First-principles data

When Lu2ScCo3C6 (space group C2) is calculated with r2SCAN meta-GGA, the mean distance from Sc to its 14 nearest neighbours is 2.678 Å and the mean distance from Lu to its 14 nearest neighbours is 2.685 Å.